| Formula | Case | Functional | Remark | Result |
|---|---|---|---|---|
| elementary step Ta(CH3)(NH)Cl2(ad) → Ta(NH)Cl2(ad) + CH3(ad) on ε-TaN(10-11) terminated by N atoms | - | RPBE//rev-vdW-DF2 | this method puts whole depositions too far uphill | energy change of the surface reaction, each species adsorbed on its own -0.51 eV |
| CH2CHCH + O → CHCHCH + OH reaction with all species adsorbed on Ir(100) | - | optB88-vdW//rev-vdW-DF2 | not checked against measurements | energy change of the surface reaction, each species adsorbed on its own -0.60 eV |
| the reaction CH3CH2OH* → CH3CHOH* + H* on Rh(111) precovered with 1.3 hfac per nm² | 1.57 nm² cell, hfac: hexafluoroacetylacetonate | r2SCAN+rVV10//rev-vdW-DF2 | not checked against measurements; the slab's lower magnetic state isn't used | energy change of the surface reaction, each species adsorbed on its own -0.02 eV |
| (0001) LaF3 | ligand transfer F* + Al(CH3)3 → CH3* + AlF(CH3)2, which hands CH3 to a top La atom (originally bonded to 9 F; already with 1 CH3 in place of as many F), 1.33 nm² slab cell | r2SCAN+rVV10 | not checked against measurements; the ligand ends on another atom | overall reaction energy, separated reactants to separated products 0.83 eV; energy to desorb the gaseous product 1.09 eV |
| reaction AlH(acac)* → Al(acac)* + H* on Al-terminated Ni2Al3(10-11) | acac: acetylacetonate | rev-vdW-DF2 | this method puts whole depositions too far uphill | energy change of the surface reaction, each species adsorbed on its own 0.29 eV |
| α-cristobalite SiO2(101) with 4.9 F per nm² | etch step (*O)2SiF2 + CF3(g) → (*O)SiF2• + *OCF3 (CF3• breaking the Si-O back bond, from the O side; once the site has reacted with 1 HF), 1.63 nm² cell | RPBE//r2SCAN+rVV10 | not checked against measurements; other bonds change too | ΔE (separated reactants → product) 0.67 eV |
| pristine Al(111) surface | reaction W(CO)5* → W(CO)4* + CO* (further dissociation; following W(CO)6 → W(CO)5* + CO*; the grafted W is bonded to three Al of the surface), in-plane supercell area 1.10 nm² | RPBE//r2SCAN+rVV10 | not checked against measurements | reaction energy (ΔE_rxn) 0.65 eV; ΔEr (product at best site found) 0.51 eV |
| Si0.5Ge0.5(100)-(2×1), with one F on each dimer atom | etch step (*GeF)(*Si)2SiF + F(g) → (*Si)2SiF2 + *GeF• (F• breaking the Si-Ge dimer bond, from the Si side), at a site where one Si atom starts bonded to F at 1.59, Si at 2.35, Si at 2.36, Ge at 2.47 Å, 1.22 nm² cell | HSE06-D3(BJ)//r2SCAN+rVV10 with a ωB97M-V cluster correction | not checked against measurements; one random arrangement of the alloy | ΔE_rxn (separated reactants → product) -4.46 eV |
| hydroxylated monoclinic HfO2(-111), with 2.3 terminal OH, 2.3 bridging OH and 2.3 H2O per nm² | reaction O-H* + SiCl4 → O-SiCl3* + HCl (first ligand exchange), 1.31 nm² cell | rev-vdW-DF2//r2SCAN+rVV10 | not checked against measurements | energy of reaction ΔEr at the most favourable site studied (reactants and products both separated) -0.69 eV |
| cyclo[C(CH2CH3)(SiI3)CHCHCHCH]* → cyclo[C(CH2CH3)(SiI2)CHCHCHCH]* + I* step on NiSi(010) (mixed Ni/Si termination, axes b < a < c) | - | rev-vdW-DF2 | not checked against measurements | energy change of the surface reaction, each species adsorbed on its own -2.00 eV |
| the reaction AlCpCl* → AlCl* + (Cp)* on Al-terminated D023-ZrAl3(110) | - | optB88-vdW//rev-vdW-DF2 | this method puts whole depositions too far uphill | energy change of the surface reaction, each species adsorbed on its own 0.26 eV |
| the reaction Pt(cod)* → Pt* + cod* on Pt(111) | cod: 1,5-cyclooctadiene | optB88-vdW//rev-vdW-DF2 | this method puts whole depositions too far uphill | energy change of the surface reaction, each species adsorbed on its own 1.16 eV |
| chlorinated α-Al2O3 (0001) surface with 5.1 terminal Cl and 5.1 bridging OH groups per square nanometre | reaction O-H* + Ti(OiPr)4 → O-Ti(OiPr)3* + iPrOH (first ligand exchange), in-plane supercell area 1.37 nm² | r2SCAN+rVV10 | not checked against measurements | reaction energy ΔE, separated reactants → separated products -0.29 eV; energy of reaction from isolated reactants to isolated products, at the best site identified -0.45 eV; reaction energy from separated reactants to adsorbed products, before desorption -0.70 eV; desorption energy of the volatile product 0.41 eV |
| the reaction Si3H8* → SiH3SiH2SiH2* + H* on Si-terminated MnP-type RhSi(011) (axes b < a < c) precovered with 4.4 PF3 per nm² | 1.58 nm² cell | r2SCAN+rVV10//rev-vdW-DF2 | not checked against measurements; it may split as it lands | energy change of the surface reaction, each species adsorbed on its own -0.73 eV |
| Si2N2O (amorphous, surface groups per nm²: 1.7 NH2, 3.4 OH, 3.4 NH) | etch step (*N)(*O)2SiF + HCl(g) → (*N)(*O)SiClF + *OH (HCl breaking the Si-O back bond), reactive Si (initial bond lengths to F, O, O, N of 1.59, 1.62, 1.62, 1.70 Å), scission of the 1.62 Å bond, 1.18 nm² supercell | rev-vdW-DF2//r2SCAN+rVV10 | not checked against measurements; its edge-sharing tetrahedra may be unusually reactive; one patch of a glass that a learned potential made; one site of one small amorphous model; the surface is metastable, as it has a lower form | ΔE (separated reactants → product) 0.17 eV |
| otherwise clean silicon(111)-2×2 with adatoms | reaction I* + H* → HI(g) (recombinative desorption) at an adatom and the nearest rest atom (Si-I and Si-H), in-plane supercell area 1.54 nm² | RPBE//r2SCAN+rVV10 | not checked against measurements | reaction energy with products at infinite separation 2.26 eV |
| elementary step HfF4* → HfF3* + F* at the Hf/N-terminated (100) surface of HfN | - | optB88-vdW//rev-vdW-DF2 | this method puts whole depositions too far uphill | energy change of the surface reaction, each species adsorbed on its own 0.33 eV |
| Y2Si2O7 with an amorphous structure | reaction Si-O + NH3 → Si-NH2 + H-O of one molecule with one Si-O bond, on average for 3 bonds taken as representative | PBE0-D3(BJ) on r2SCAN+rVV10 geometries | the same calculation in r2SCAN+rVV10 missed its lab check on reaction energies; a learned potential made the glass; the search is unsure in glasses with a metal; at some sites it includes a lasting rearrangement of the glass | product-state energy with the free molecule plus empty glass as the zero of energy (negative = more stable) 1.13 eV |
| the reaction CH3CH2OH* → CH3CHOH* + H* on Ru(0001) precovered with 9.8 O per nm² | 1.02 nm² cell | rev-vdW-DF2 | not checked against measurements | energy change of the surface reaction, each species adsorbed on its own 0.78 eV |
| otherwise clean GaAs(110) | reaction CH3* + H* → CH4(g) (recombinative desorption) at two bonded surface atoms (Ga-CH3 and N-H), 1.35 nm² cell | r2SCAN+rVV10 | not checked against measurements | reaction energy with products at infinite separation 0.91 eV; pre-desorption reaction energy (to adsorbed products) 0.71 eV; desorption energy of the volatile product 0.20 eV |
| (100) LiF | ligand transfer F* + Hacac → acac* + HF, which hands acac to a top Li atom (originally bonded to 5 F), 1.18 nm² slab cell | HSE06-D3(BJ)//r2SCAN+rVV10 | not checked against measurements; other bonds change too; the ligand ends on another atom | overall reaction energy, separated reactants to separated products 0.81 eV |
| reaction Mo(CH3C(CH2)(CH3)N)((CH3)3CN)(N(CH3)2)2* → Mo((CH3)3CN)(N(CH3)2)2* + CH3C(CH2)(CH3)N* on Si-terminated Mo5Si3(110) | - | RPBE//rev-vdW-DF2 | this method puts whole depositions too far uphill | energy change of the surface reaction, each species adsorbed on its own -1.46 eV |
| MoH2_ads + H_ads → MoH_ads + H2_ads on mixed Mo/Si-terminated tetragonal MoSi2(110) | - | optB88-vdW//rev-vdW-DF2 | this method puts whole depositions too far uphill | energy change of the surface reaction, each species adsorbed on its own 0.66 eV |
| the reaction CH3CH2CH2C* → CH3CH2CHC* + H* on Al/Cu-terminated θ-CuAl2(101) | - | rev-vdW-DF2 | not checked against measurements | energy change of the surface reaction, each species adsorbed on its own 0.00 eV |